Simulation summary

| compound | space group | case | theory | remark | surface energy [J/m2] | expt. |
|---|---|---|---|---|---|---|
| rock-salt GeC(001) surface | - | 19.5 Å thick layer | DFT-PBEsol | - | 0.88 | - |
| NaCl-type InAs(001) surface | - | 8.5 Å thick layer | rSCAN | doubtful: it includes the strain energy of another functional's geometry | 0.41 | InAs (F-43m): surface energy 0.43 J/m² (single crystal, (110) face, indentation) |
| ordered In0.5Ga0.5P(11-20) surface | P3m1, No. 156 | 8.0 Å thick layer | PET-MAD-S 1.6+D3(BJ) (machine-learned potential) | - | 0.78 | - |
| Ca3S2Se(11-20) surface | P-6m2, No. 187 | 4.0 Å thick layer | PET-OMat-S (machine-learned potential) | - | 0.57 | - |